According to DFT-PBEsol, Ba6CoNi2Ge3 (space group Cm) has an average distance from Ni to its 3 nearest neighbors of 2.461 Å and an average distance from Co to its 3 nearest neighbors of 2.422 Å.